Simulation summary

Within rev-vdW-DF2, the reaction Rh(acac)3* → Rh(CH3C(O)CHC(CH2)O)(acac)2* + H* on Rh(111) precovered with 5.7 CO per nm² (1.57 nm² cell, acac: acetylacetonate) (remark: this method missed its lab check on clean surfaces' barriers; any barrier to entering the layer is left out) is found to have an apparent activation barrier, referenced to the gas-phase reactant of -2.05 eV.
dissociation of adsorbed SiH3OC(CH3)(CHC(CH3)(O)) into adsorbed SiH2OC(CH3)(CHC(CH3)(O)) and an adsorbed H atom on the Si-terminated (111) surface of NiSi2 was studied in rev-vdW-DF2 (remark: this method missed its lab check), where its apparent activation barrier, referenced to the gas-phase reactant equals -1.00 eV.
the reaction AlCpI2* → AlI2* + (Cp)* on Al/Co-terminated CoAl(110) was studied in r2SCAN+rVV10//rev-vdW-DF2 (remark: the same calculation in rev-vdW-DF2 missed its lab check; the energy of spin polarization is rev-vdW-DF2's; the barrier may be far too high, as the path may not begin at the reactant's lowest pose; only an estimate, as no saddle converged; the slab's lower magnetic state isn't used), where its apparent activation barrier, referenced to the gas-phase reactant equals -3.83 eV.
Within RPBE//rev-vdW-DF2, dissociation of adsorbed SiClF3 into adsorbed SiClF2 and an adsorbed F atom on Si-terminated MnP-type RhSi(011) (axes b < a < c) is found to have an apparent activation barrier, referenced to the gas-phase reactant of 1.22 eV.
*AlHI2 → *AlHI + *I over Mo(110) was studied in r2SCAN+rVV10//rev-vdW-DF2 (remark: the same calculation in rev-vdW-DF2 missed its lab check), where its apparent activation barrier, referenced to the gas-phase reactant equals -4.36 eV.
the reaction Ir(EtCp)(chd)* → Ir(cyclo[C(CHCH3)CHCHCHCH])(chd)* + H* on Ir(111) precovered with 7.4 O per nm² (1.61 nm² cell, chd: 1,3-cyclohexadiene) was studied in r2SCAN+rVV10//rev-vdW-DF2 (remark: the same calculation in rev-vdW-DF2 missed its lab check on clean surfaces' barriers; the barrier may be too high, as the path starts above the reactants' lowest state; any barrier to entering the layer is left out), where its apparent activation barrier, referenced to the gas-phase reactant equals -0.54 eV.
Within r2SCAN+rVV10//rev-vdW-DF2, the reaction Al(CH3)2(Cp)* → Al(CH3)2* + (Cp)* on Al-terminated Al3Ti(110) (remark: the same calculation in rev-vdW-DF2 missed its lab check; a reactant or product has no intact minimum) is found to have an apparent activation barrier, referenced to the gas-phase reactant of -0.54 eV.
the reaction Cu(P(CH3)3)(acac)* → Cu(P(CH3)3)* + acac* on Al-terminated θ-CuAl2(001) (acac: acetylacetonate) was studied in optB88-vdW//rev-vdW-DF2 (remark: the same calculation in rev-vdW-DF2 missed its lab check; the barrier may be too low, as DFT didn't follow the whole path), where its apparent activation barrier, referenced to the gas-phase reactant equals -3.79 eV.